Computed values

SevenNet-l3i5 (machine-learned potential) gives In3AlAs4 (Pmm2, orthorhombic) an E_f of -0.30 eV atom⁻¹. PET-MAD-S 1.6 (machine-learned potential) gives delta-AuSn (P63/mmc) (+2% uniaxial strain along [11-20]) a frequency of the lowest Γ-point optical mode (negative values denote imaginary frequencies) of 41.97 cm-1. PBEsol predicts that Y6ScGaN8 (P2/m, monoclinic) (-2.4% biaxial strain in the (001) plane) has a maximum distance from N to its first-shell neighbors of 2.401 angstrom and an out-of-plane strain normal to (001) of 1.279 %. PBE gives La5Bi3 (P63/mcm, hexagonal) an E_f of -0.84 eV atom⁻¹. PBE+D3(BJ) gives Sb2SSeI2 (P21/m, monoclinic) (-2.4% uniaxial strain along [001], other dimensions held) a mean nearest-neighbour (NN) spacing of 2.761 angstrom, a shortest center-to-vertex distance in the S coordination polyhedron of 2.512 angstrom and a maximum distance from S to its first-shell neighbors of 2.680 angstrom. r²SCAN+D4 predicts that Ag3AsSe3 (R3c, rhombohedral) (-2% biaxial strain in the (0001) plane) has a conduction-band effective mass of 0.37 m₀. GLLB-SC gives defect chalcopyrite CdGa2Te4 a reciprocal of the direction-averaged inverse hole effective mass of 0.260 m₀. LDA gives Ni4N (Pm-3m, cubic) (+1% biaxial strain in the (110) plane, other dimensions held) a magnetic moment of 0.23 μB per atom. r²SCAN gives Ba3Ti2SnO9 (Cmmm, orthorhombic) (-2.4% uniaxial strain along [100]) an atomic volume of 13.0 Å³ per atom. PBEsol predicts that KLaO2 (R-3m, rhombohedral) has a frequency of the lowest Γ-point optical mode (negative values denote imaginary frequencies) of 88.73 cm-1. LDA predicts that TaW3S8 (Cm, monoclinic) (-1% biaxial strain in the (100) plane) (remark: doubtful) has a mean density of states in a window of roughly ±0.4 eV centred on EF of 0.228 states/eV per atom. PBE+D3(BJ) predicts that 2H-SnS2 (P-3m1) (+1.6% biaxial strain in the (0001) plane, other dimensions held) has a calculated Eg^dir of 1.380 eV. When unstrained SnS2 (CdI2 type, P-3m1) is measured, the smallest direct gap is 2.88 eV (single crystal, forbidden direct transitions, optical absorption).